Simulation summary

Formula & System & Theory & Remark & Forward-barrier shift from zero-point motion with hydrogen [eV] & Zero-point energy contribution to the forward reaction barrier for deuterium [eV] & ΔZPE‡_rev (H) [eV] & ZPE(transition state) − ZPE(final state) for deuterium [eV] & ΔE$_{ZPE}$ (reaction, H) [eV] & ZPE(final state) − ZPE(initial state), D isotope [eV] \\
\hline
oxygen vacancy near the a-Al$_2$O$_3$/β-Ga$_2$O$_3$($\bar{2}$01) interface & 1.4 Å into the amorphous Al2O3 from interface 1, total charge +2, reaction: H in the O vacancy + H on a nearby anion → the vacancy + H2 & DFT (r2SCAN) & one path at one site in one model; only H's modes are counted; not checked against measurements & -0.127 & -0.090 & 0.005 & 0.004 & -0.132 & -0.093 \\
near-interface Si-O bond in nitrided SiO$_2$ on Si(001) & 0.9 Å into the amorphous SiO2 from interface 1, total charge 0, reaction: among the atoms of Si-O + H2O, a step that breaks O-H and forms Si-O and O-H & DFT (r2SCAN) & one path at one site in one model; a more direct path may be much lower; a higher saddle may be missing; the reactants have a lower arrangement; only H's modes are counted, with one too many at the saddle; not checked against measurements & -0.023 & -0.017 & -0.021 & -0.015 & -0.002 & -0.001 \\
HfO$_2$/SiO$_2$ stack on Si(110) & Si dangling bond (backed by three Si, a centre of the Pb family) near the interface, 0.8 Å into the Si from interface 4, the lower (110) face of Si against SiO2, total charge 0, reaction: Si• + H2 → Si-H + H & DFT (r2SCAN) & one path at one site in one model; the released atom ends up bonded, not free; only H's modes are counted; the same calculation in HSE06 missed its lab check & -0.099 & -0.070 & -0.170 & -0.120 & 0.071 & 0.050 \\
a Ge dangling bond (backed by two Si and one Ge) near the interface of SiO2 on relaxed Si0.5Ge0.5(001) & 0.5 Å into the Si0.5Ge0.5 from interface 2, total charge -1, reaction: Ge-H → H in one of that atom's back bonds & DFT (r2SCAN) & one path at one site in one model; the products have a lower arrangement; only H's modes are counted; the same calculation in HSE06 missed its lab check & -0.056 & -0.039 & -0.009 & -0.006 & -0.047 & -0.033 \\
V_O defect in the interface region of a-Al$_2$O$_3$ on a-SiO$_2$ & 6.1 Å into the amorphous SiO2 from interface 1, total charge 0, reaction: among the atoms of Si-Si + H2O, a step that breaks O-H and forms Si-H & DFT (r2SCAN) & one path at one site in one model; a more direct path may be much lower; may include a change elsewhere in the stack; the start is hardly a minimum; the top is that of the reactants' approach, before the bond breaks; the bond breaks after this top; only H's modes are counted, with one too many at the saddle; not checked against measurements & -0.016 & -0.011 & 0.056 & 0.040 & -0.072 & -0.051 \\
a Si dangling bond (backed by one Ge, one O and one Si) near the interface of HfO2/SiO2 on Si0.75Ge0.25(001) strained to Si & 0.6 Å into the Si0.75Ge0.25 from interface 1, the upper (001) face of Si0.75Ge0.25 against SiO2, total charge +1, reaction: Si-H → bare Si + H on a nearby anion & DFT (r2SCAN) & one path at one site in one model; the end is hardly a minimum; only H's modes are counted, with one too many at the saddle; the same calculation in HSE06 missed its lab check & -0.029 & -0.020 & -0.041 & -0.029 & 0.012 & 0.009 \\
threefold-coordinated Si atom with one dangling bond and three C neighbours, near the interface between SiO$_2$ and 4H-SiC(11$\bar{2}$0) & 0.8 Å into the 4H-SiC from interface 1, total charge 0, reaction: Si-H + H′2 → Si-H′ + HH′ & DFT (r2SCAN) & one path at one site in one model; an end point may not be fully relaxed; the path dips below its end; the products have a lower arrangement; only H's modes are counted; the same calculation in HSE06 missed its lab check & 0.026 & 0.019 & 0.008 & 0.006 & 0.018 & 0.013 \\
an O vacancy near the interface of SiO2 on the polar faces of Al0.25Ga0.75N & 1.1 Å into the amorphous SiO2 from interface 2, the N face, (000-1), of Al0.25Ga0.75N against SiO2, total charge 0, reaction: Si-Si + a free H atom → Si• + H-Si, or a bridge of H & DFT (r2SCAN) & one path at one site in one model; only H's modes are counted, with one too many at the saddle; not checked against measurements & 0.093 & 0.066 & -0.102 & -0.072 & 0.195 & 0.138 \\
interfacial As dangling bond (two Ga and one As back-bond) in Al$_2$O$_3$ on As-terminated GaAs(001) & 1.6 Å into the GaAs from interface 2, the lower As-terminated (001) face of GaAs against Al2O3, total charge 0, reaction: As-H → H in one of that atom's back bonds & DFT (r2SCAN) & one path at one site in one model; the bonds that change differ from those named; the reactants have a lower arrangement; only H's modes are counted; not checked against measurements & -0.074 & -0.053 & -0.085 & -0.060 & 0.011 & 0.008 \\
a regular Al-O bond near the interface of Al2O3 on In0.5Ga0.5As(110) & 1.8 Å into the amorphous Al2O3 from interface 1, the upper (110) face of In0.5Ga0.5As against Al2O3, total charge 0, reaction: Al-O + H2 → Al-H + H-O & DFT (r2SCAN) & one path at one site in one model; may include a change elsewhere in the stack; only H's modes are counted, with one too many at the saddle; not checked against measurements & 0.030 & 0.021 & -0.062 & -0.044 & 0.092 & 0.065 \\
S vacancy near the interface of a-Al$_2$O$_3$ on ML MoS$_2$ & 1.5 Å into the monolayer MoS2 from interface 2, total charge +1, reaction: H in the S vacancy → the vacancy + H on a nearby anion & r2SCAN+rVV10 & one path at one site in one model; only H's modes are counted; not checked against measurements & 0.014 & 0.010 & -0.133 & -0.094 & 0.147 & 0.104 \\
SiO2 on Si0.75Ge0.25(001) strained to Si & Si dangling bond (backed by two Si and one Ge, a centre of the Pb family) near the interface, 0.9 Å into the Si0.75Ge0.25 from interface 1, total charge 0, reaction: Si-F + H2O → Si-OH + HF & DFT (r2SCAN) & one path at one site in one model; the reactants have a lower arrangement; only H's modes are counted, with one too many at the saddle; not checked against measurements & -0.093 & -0.066 & -0.068 & -0.048 & -0.026 & -0.018 \\
unsaturated bond on a Ga atom bonded to three N atoms, close to the interface of HfO$_2$ on GaN(0001) & 0.7 Å into the GaN from interface 1, the Ga face, (0001), of GaN against HfO2, total charge 0, reaction: Ga• + NH3 → Ga-NH2 + H & DFT (r2SCAN) & one path at one site in one model; the released atom ends up bonded, not free; the products have a lower arrangement; the end differs between HSE06 and r2SCAN; only H's modes are counted, with one too many at the saddle; not checked against measurements & -0.206 & -0.146 & 0.000 & 0.000 & -0.206 & -0.146 \\
an O vacancy near the interface of amorphous La2O3 on amorphous SiO2 & 5.9 Å into the amorphous SiO2 from interface 1, total charge 0, reaction: Si-Si + HF → Si-F + H-Si & DFT (r2SCAN) & one path at one site in one model; an end point may not be fully relaxed; only H's modes are counted; not checked against measurements & -0.146 & -0.103 & -0.105 & -0.074 & -0.041 & -0.029 \\